r²SCAN with spin–orbit coupling gives SrBi2O(BO3)2 (space group P6_3/m, No. 176) a VB spin splitting of 0.00 meV, a valence-band spin-splitting constant of 0.00 eV Å, a conduction-band spin splitting of 0.00 meV and a spin-splitting coefficient αCB of 0.00 eV Å.